DFT results

Sc3BO6 (Cmc21) / DFT (r2SCAN) / powder SHG coefficient: 1.66 pm/V / max. d$_{SHG}$ (all polarizations parallel): 2.75 pm/V / Miller's delta: 0.048 pm/V
TlNO2 (P3121) / DFT (r2SCAN) / powder SHG coefficient: 0.86 pm/V / max. d$_{SHG}$ (all polarizations parallel): 1.25 pm/V / Miller's delta: 0.029 pm/V
ZrTi$_{2}$O$_{6}$ (Cm) / DFT (r2SCAN) / powder SHG coefficient: 6.40 pm/V / max. d$_{SHG}$ (all polarizations parallel): 9.35 pm/V / Miller's delta: 0.076 pm/V
GeAsP (P2$_{1}$) / DFT (r2SCAN) / powder SHG coefficient: 40.8 pm/V / max. d$_{SHG}$ (all polarizations parallel): 68.2 pm/V / Miller's delta: 0.030 pm/V
TiIrZnAl (F-43m) / DFT (r2SCAN) / powder SHG coefficient: 149 pm/V / max. d$_{SHG}$ (all polarizations parallel): 203 pm/V / optical refractive index: 4.956 / Miller's delta: 0.011 pm/V
AgAlSiSe$_{4}$ (I$\bar{4}$) / DFT (r2SCAN) / powder SHG coefficient: 16.5 pm/V / max. d$_{SHG}$ (all polarizations parallel): 22.5 pm/V / Miller's delta: 0.107 pm/V
ZnBeTe$_{2}$ (Pmn2$_{1}$) / DFT (r2SCAN) / powder SHG coefficient: 21.2 pm/V / max. d$_{SHG}$ (all polarizations parallel): 30.0 pm/V / Miller's delta: 0.082 pm/V
La$_{5}$AgS$_{8}$ (I$\bar{4}$) / DFT (r2SCAN) / powder SHG coefficient: 5.52 pm/V / max. d$_{SHG}$ (all polarizations parallel): 7.54 pm/V / Miller's delta: 0.021 pm/V
ZnAlSbTe (R3m) / DFT (r2SCAN) / powder SHG coefficient: 51.1 pm/V / max. d$_{SHG}$ (all polarizations parallel): 71.5 pm/V / Miller's delta: 0.099 pm/V
C$_{2}$H$_{6}$KN$_{4}$O$_{4}$P (Fdd2) / DFT (r2SCAN) / powder SHG coefficient: 0.83 pm/V / max. d$_{SHG}$ (all polarizations parallel): 1.22 pm/V / Miller's delta: 0.220 pm/V
BaSr2In2O6 (I4mm) / DFT (r2SCAN) / powder SHG coefficient: 0.78 pm/V / max. d$_{SHG}$ (all polarizations parallel): 0.94 pm/V / Miller's delta: 0.028 pm/V
Mg4Te3S (Pmm2) / DFT (r2SCAN) / powder SHG coefficient: 5.83 pm/V / max. d$_{SHG}$ (all polarizations parallel): 8.34 pm/V / Miller's delta: 0.108 pm/V
Ag$_{2}$Bi$_{2}$O$_{2}$SeS (P4mm) / DFT (r2SCAN) / powder SHG coefficient: 6.88 pm/V / max. d$_{SHG}$ (all polarizations parallel): 10.4 pm/V / Miller's delta: 0.008 pm/V
AgCuS (Pnma) / DFT (r2SCAN) / powder SHG coefficient: 0.00 pm/V / max. d$_{SHG}$ (all polarizations parallel): 0.00 pm/V
Ag$_{2}$BiAlS$_{4}$ (Pmn2$_{1}$) / DFT (r2SCAN) / powder SHG coefficient: 17.7 pm/V / max. d$_{SHG}$ (all polarizations parallel): 26.4 pm/V / Miller's delta: 0.086 pm/V
Y3AlS6 (Cmc21) / DFT (r2SCAN) / powder SHG coefficient: 4.24 pm/V / max. d$_{SHG}$ (all polarizations parallel): 7.01 pm/V / Miller's delta: 0.041 pm/V